According to EAM (force field), Pt$_{3}$Au$_{2}$Cu intermetallic in P$\bar{3}$m1 (-1.5% uniaxial strain along [1-100], other dimensions held) (remark: without LO-TO splitting) has a top zone-centre optical mode of 235 cm-1.

At the PET-OMAD-S (machine-learned potential) level, Zn2Hg4Se3S3 in P1 (remark: without LO-TO splitting) shows a top zone-centre optical mode of 305 cm-1.

At the r²SCAN level, Ru$_{4}$Ni$_{3}$PdP$_{4}$ (ruthenium nickel palladium phosphide) in P$\bar{4}$3m (remark: doubtful) shows an average DOS within approximately ±0.4 eV of the Fermi level of 0.509 states/eV per atom.

According to MACE-MPA-0+D3(BJ) (machine-learned potential), ordered In$_{0.25}$Ga$_{0.75}$Sb in Pm has a bulk modulus B of 52 GPa.

According to r²SCAN, ordered Ba$_{0.5}$Sr$_{0.5}$GaAl in P4mm has an atomic volume of 26.5 Å^3/atom.

At the sX-LDA level, Pb2Sb2O4BrCl in Amm2 (-1.6% uniaxial strain along [001]) shows a theoretical smallest valence-to-conduction band gap at the same k-point of 2.469 eV.

At the DD-RSH-CAM level, BaMg$_{3}$S$_{4}$ (barium magnesium sulfide) in P6$_{3}$/mmc (on the lattice of BaMg3Se4) shows a theoretical smallest valence-to-conduction band gap at the same k-point of 3.313 eV.

At the HSE06 level, A15 W$_{3}$Si shows an average DOS within approximately ±0.4 eV of the Fermi level of 0.342 states/eV per atom and an ω$_{max}$(Γ) of the simulation cell of 334.6 cm-1.

At the r²SCAN level, MgCu3 in I4/mmm shows an electron-phonon resistivity at 300 K of 3.5 μΩ-cm.

According to GW (G₀W₀@r²SCAN), Na$_{2}$SiSeO$_{6}$ in R3 (+2.25% biaxial strain in the (11-20) plane, other dimensions held) has a theoretical smallest valence-to-conduction band gap at the same k-point of 5.847 eV.

At the r²SCAN+D3(BJ) level, LuAlBr$_{2}$Cl$_{4}$ in P1 (remark: doubtful) shows a m$_{h}$* (harmonic average over directions) of 1.960 m_0.

According to HSE06, MgHfF$_{6}$ (magnesium hafnium fluoride) in C2/m has a theoretical smallest valence-to-conduction band gap at the same k-point of 9.738 eV.

According to r²SCAN, LaYCo intermetallic in Immm (at 8 GPa) has a theoretical band gap of 0.00 eV.

At the HSE06 level, TiIr intermetallic in Cmcm shows a theoretical band gap of 0.00 eV. In experiments on TiIr (phase not stated), the band gap is 0 eV (a metal, no gap).

According to PBEsol, Cs$_{2}$RbWF$_{6}$ (cesium rubidium tungsten fluoride) in Fm$\bar{3}$m has a frequency of the lowest Γ-point optical mode (negative values denote imaginary frequencies) of -99.20 cm-1.

At the MS-PBEl level, TiNb$_{2}$RuN$_{2}$ (titanium niobium ruthenium nitride) in Imm2 (remark: doubtful: it includes the strain energy of another functional's geometry) shows a ΔE$_{f}$ of -0.68 eV/atom.

At the PBEsol level, sodium trisulfide in Fdd2 (remark: without LO-TO splitting) shows a top zone-centre optical mode of 459 cm-1.

At the r²SCAN+D3(BJ) level, Y3C2 in R-3m (remark: without LO-TO splitting) shows a top zone-centre optical mode of 550 cm-1.

According to r²SCAN, Ru$_{2}$B$_{3}$ (ruthenium boride) in P6$_{3}$/mmc has a theoretical band gap of 0.00 eV.

At the r²SCAN level, Ti$_{2}$NbIr intermetallic in Ama2 shows an atomic volume of 16.0 Å^3/atom.

At the r²SCAN level, HgBe$_{3}$Se$_{4}$ (mercury beryllium selenide) in P$\bar{4}$3m shows a frequency of the lowest Γ-point optical mode (negative values denote imaginary frequencies) of 62.88 cm-1.

According to LDA, GaAl3N3Sb in Amm2 has a theoretical band gap of 0.00 eV.

According to PBEsol+SOC, NbFePtPd intermetallic in I$\bar{4}$m2 has a magnetic moment of 0.47 Bohr magnetons per atom.

At the optB88-vdW level, Y2SbTe in R-3m shows an average DOS within approximately ±0.2 eV of the Fermi level of 0.423 states/eV per atom and a Fermi velocity averaged over the Fermi surface of 6.336 10⁵ m/s.

According to PBEsol, LaPtPdIn intermetallic in R3m has a (ρλ)_avg over directions of 13.03 10⁻¹⁶ Ω m², a ρλ figure of merit for basal-plane transport of 10.64 10⁻¹⁶ Ω m², a ρλ figure of merit for c-axis transport of 23.62 10⁻¹⁶ Ω m², a Poisson's ratio (Hill) of 0.333, a v$_{L}$ (polycrystal) of 3.580 km/s and a transverse sound velocity v$_{t}$ of the polycrystalline aggregate of 1.790 km/s.

At the r²SCAN level, Mo$_{3}$Cr intermetallic in Immm shows a ρ$_{calc}$ of 9.626 g/cm³, an average nearest-neighbor distance of 2.656 Å, a unit cell dimension a of 3.086 Å, a cell parameter along the b axis of 4.364 Å, a c lattice constant of 8.704 Å and a mean Mo-site bond distance (CN = 14) of 2.848 Å.

According to HSE06, AuHg$_{2}$GaS$_{4}$ (gold mercury gallium sulfide) in I$\bar{4}$2m has a ΔE$_{f}$ of -0.35 eV/atom.

According to r²SCAN, ScSbSe in I4/mmm has a Hill-averaged shear modulus G$_{H}$ of 34.37 GPa, a Young's modulus (Voigt–Reuss–Hill average) of 89.46 GPa, an elastic stiffness c11 of 133.8 GPa, an elastic stiffness c12 of 80.39 GPa, an elastic stiffness c13 of 25.12 GPa and an elastic stiffness c33 of 150.0 GPa.

According to PBEsol+U, wolframite-type gallium tantalate has an atomic volume of 10.6 Å^3/atom.

According to r²SCAN, MoAl intermetallic in Cmmm (remark: without LO-TO splitting) has a top zone-centre optical mode of 367 cm-1.

According to AM05, BaO$_{3}$ (barium oxide) in Aea2 has a m$_{h}$* (harmonic average over directions) of 2.359 m_0.

According to r²SCAN+D3(BJ)-ATM, LiZnAs in Cmc21 has an atomic volume of 16.3 Å^3/atom.